Calculated properties

| crystal | symmetry | functional | energy relative to the P6/mmm order [meV/atom] |
|---|---|---|---|
| hexagonal YSiGe | P6_3/mmc | PET-OMat-S (machine-learned potential) | 15.90 |